Computed values

Within HSE06, B3 MgO is found to have a calculated smallest direct gap of 5.27 eV, a theoretical density of 2.82 g/cc and a decomposition energy ΔE_d (compound minus competing phases) of 132 meV per atom. Experiment gives MgO (Fm-3m) a band gap of 7.7 eV (direct, optical). Experiment gives MgO (magnesia, Fm-3m) a density of 3.58 g/cm³.

Sc5O7 in C2/m was studied in r²SCAN with the coupling to phonons, where its electronic specific heat coefficient γ calculated with r2SCAN equals 4.30 mJ/(mol K²).